Calculated properties

- (110)-oriented ZnF₂ surface, reaction Zn(PMe3)* + 2 F* → Zn vacancy + ZnF2(PMe3)(g) at a top Zn atom (originally bonded to 5 F), cell area 1.65 nm²: HSE06-D3(BJ)//r²SCAN+rVV10 (remark: not checked against measurements) energy cost of releasing the etch product from the surface into the gas phase 4.42 eV
- non-crystalline HfO₂ with 6.7 F atoms per square nanometre, reaction Hf(NH3)* + 4 F* → Hf vacancy + HfF4(NH3)(g) at a top Hf atom (originally bonded to 5 F and 1 O), cell area 1.19 nm²: rev-vdW-DF2//r²SCAN+rVV10 (remark: not checked against measurements; a state may be metastable; one patch of a glass that a learned potential made; the surface is metastable, as it has a lower form) energy cost of releasing the etch product from the surface into the gas phase 3.65 eV
- (100)-oriented HfF₄ surface, reaction Hf(HCOO)3* + F* → Hf vacancy + HfF(HCOO)3(g) at a top Hf atom (originally bonded to 6 F), cell area 1.52 nm²: r²SCAN+rVV10 (remark: not checked against measurements) energy cost of releasing the etch product from the surface into the gas phase 5.31 eV
- (110)-oriented CuCl surface, reaction Cu(CNCH3)2* + Cl* → Cu vacancy + CuCl(CNCH3)2(g) at a top Cu atom (originally bonded to 3 Cl), cell area 1.60 nm²: r²SCAN+rVV10 (remark: not checked against measurements; the whole slab distorted, so it may not be the real surface) energy cost of releasing the etch product from the surface into the gas phase 2.60 eV
- amorphous-phase AlOF, reaction AlCl2* + F* → Al vacancy + AlFCl2(g) at a top Al atom (originally bonded to 4 F and 2 O), reconstructed surface, 1.39 nm² cell: ωB97M-V//r²SCAN+rVV10 (remark: not checked against measurements; a state may be metastable; one site of one small amorphous model) energy cost of releasing the etch product from the surface into the gas phase 5.25 eV
- fluorinated α-Al2O3(0001), with 15.3 F per nm², reaction Al(OCH3)3* → Al vacancy + Al(OCH3)3(g) at a top Al atom (originally bonded to 3 O and 3 F), 1.37 nm² cell: r²SCAN+rVV10 (remark: not checked against measurements; a state may be metastable) energy cost of releasing the etch product from the surface into the gas phase 5.46 eV
- MgF2(110), reaction Mg(HCOO)* + F* → Mg vacancy + MgF(HCOO)(g) at a top Mg atom (originally bonded to 5 F), 1.58 nm² cell: HSE06-D3(BJ)//r²SCAN+rVV10 (remark: not checked against measurements) energy cost of releasing the etch product from the surface into the gas phase 5.87 eV
- fluorinated hexagonal wurtzite (P6_3mc) ZnO(10-10) with 11.9 F/nm², reaction Zn(dmae)* + F* → Zn vacancy + ZnF(dmae)(g) (dmae = 2-dimethylaminoethoxide) at a top Zn atom (originally bonded to 4 F and 1 O), cell area 1.34 nm²: ωB97M-V//r²SCAN+rVV10 (remark: not checked against measurements; the surface is metastable, as it has a lower form) energy cost of releasing the etch product from the surface into the gas phase 3.41 eV
- fluorinated monoclinic HfO2(-111), with 18.3 F per nm², reaction Hf* + 4 F* → Hf vacancy + HfF4(g) at a top Hf atom (originally bonded to already come out onto the surface, 6.3 Å from its site, and has 6 F), in a rebuilt form of the surface, 1.31 nm² cell: ωB97M-V//r²SCAN+rVV10 (remark: not checked against measurements; the surface has many rebuilt forms, and lower ones may exist; the surface is metastable, as it has a lower form) energy cost of releasing the etch product from the surface into the gas phase 2.95 eV
- (01-12)-oriented InF₃ surface, reaction In(CH3)3* → In vacancy + In(CH3)3(g) at a top In atom (originally bonded to 6 F), cell area 1.17 nm²: r²SCAN+rVV10 (remark: not checked against measurements; a state may be metastable) energy cost of releasing the etch product from the surface into the gas phase 1.96 eV
- ScF₃(100) at its fivefold site, reaction Sc(NMe2)* + 2 F* → Sc vacancy + ScF2(NMe2)(g) at a top Sc atom (originally bonded to 5 F), cell area 1.62 nm²: HSE06-D3(BJ)//r²SCAN+rVV10 (remark: not checked against measurements; a state may be metastable; the vacancy's form may be peculiar to r2SCAN+rVV10) energy cost of releasing the etch product from the surface into the gas phase 5.84 eV
- (010)-oriented YF₃ surface, reaction Y(NMe2)3* → Y vacancy + Y(NMe2)3(g) at a top Y atom (originally bonded to 8 F), cell area 1.66 nm²: HSE06-D3(BJ)//r²SCAN+rVV10 (remark: not checked against measurements; a state may be metastable) energy cost of releasing the etch product from the surface into the gas phase 4.04 eV
- (001)-oriented CuCl₂ surface, reaction Cu(C2H5)2* → Cu vacancy + Cu(C2H5)2(g) at a top Cu atom (originally bonded to 4 Cl), cell area 1.67 nm²: r²SCAN+rVV10 (remark: not checked against measurements; a lower magnetic state may exist; a state may be metastable; an electron also moves, which the equation doesn't show; its electronic state is in doubt) energy cost of releasing the etch product from the surface into the gas phase 3.63 eV
- fluorinated bixbyite In2O3(111), with 3.4 F per nm², reaction In(acac)* + 2 F* → In vacancy + InF2(acac)(g) at a top In atom (originally bonded to 3 O and 3 F), 1.78 nm² cell: HSE06-D3(BJ)//r²SCAN+rVV10 (remark: not checked against measurements; a state may be metastable) energy cost of releasing the etch product from the surface into the gas phase 5.64 eV
- CoCl2(10-14), reaction Co(NMe3)* + 2 Cl* → Co vacancy + CoCl2(NMe3)(g) at a top Co atom (originally bonded to 5 Cl), 1.49 nm² cell: HSE06-D3(BJ)//r²SCAN+rVV10 (remark: not checked against measurements) energy cost of releasing the etch product from the surface into the gas phase 2.78 eV
- (110)-oriented NiF₂ surface, reaction Ni(CH3)2* → Ni vacancy + Ni(CH3)2(g) at a top Ni atom (originally bonded to 5 F), cell area 1.20 nm²: rev-vdW-DF2//r²SCAN+rVV10 (remark: not checked against measurements; another spin state is close in energy; includes a rearrangement of the surface) energy cost of releasing the etch product from the surface into the gas phase 3.02 eV